With N12-SX, we obtain for rhombohedral Br3 Pb1 Tl1 (#167) (remark: doubtful: it includes the strain energy of another functional's geometry) an energy relative to the Pnma structure of 18.95 meV/atom.
Calculations on hexagonal Hf1 Si1 (#194) with MACE-MPA-0 (machine-learned potential) yield an energy relative to the Pnma structure of 718.5 meV/atom.
With HSE06 hybrid DFT, we obtain for ZrMoSi (P-62m) (remark: doubtful: it includes the strain energy of another functional's geometry) an energy relative to the Pnma structure of 117.2 meV/atom.
With HSE06 hybrid DFT, we obtain for cubic Pt1 Si1 Ta1 (#216) (remark: doubtful: it includes the strain energy of another functional's geometry) an energy relative to the Pnma structure of 452.5 meV/atom.